Formula	Symmetry	Functional	Result
hexagonal boron phosphide (BP)	P63/mmc, hexagonal	GGA-PBE	near-Fermi-level density of states (DOS, window half-width ≈ 0.2 eV) 0.269 states/eV per atom; average Fermi velocity 10.47 10⁵ m/s
SiS2	P63/mmc	r²SCAN	near-Fermi-level density of states (DOS, window half-width ≈ 0.2 eV) 0.085 states/eV per atom